compound & space group & functional & remark & highest phonon wavenumber at q = 0 (without LO–TO splitting) [cm-1] \\
\hline
CdHgSnSe$_4$ (cadmium mercury tin selenide) & I$\bar{4}$ & PET-OMat-S (machine-learned potential) & without LO-TO splitting & 222 \\
ScPdSn intermetallic & F$\bar{4}$3m & PBEsol & without LO-TO splitting & 210 \\